* CoGa₄N₅ (space group P3m1, no. 156): r2SCAN (remark: the magnetic order is undecided) net magnetization 0.00 μB/atom
* Ir₄ZnGa₂Ge₃ (space group P2₁2₁2, no. 18), (011) surface: r2SCAN specific surface energy 1.46 J/m²
* Sr₇Sn₃O₂ (space group Cmmm, no. 65): r2SCAN crystallographic density D_x 4.88 g cm⁻³, decomposition energy (negative if stable) 99 meV/atom, crystal binding energy relative to isolated atoms 3.78 eV/atom, electronic density of states at the Fermi level N(E_F) 0.35 per eV per atom
* Zn₃Ga₂Te₄ (space group Pmm2, no. 25), (101) surface: r²SCAN+rVV10 specific surface energy 0.55 J/m²